First-principles data

FeTa₂S₆ [C2/m] was studied in r²SCAN+rVV10, where its barrier to sliding equals 2.91 meV/Å² and its barrier to sliding, at the harder gap if there are two equals 2.91 meV/Å².

Within r²SCAN+D4, MoAs₂O₇ [P2₁/c] is found to have a formation energy of -1.60 eV per atom.

LiZnP [F4̄3m] was studied in r²SCANh, where its formation energy equals -0.68 eV per atom.

Within DFT-r2SCAN, CuMnHfSe4 [Imma] is found to have a net magnetic moment of 0.57 μB per atom.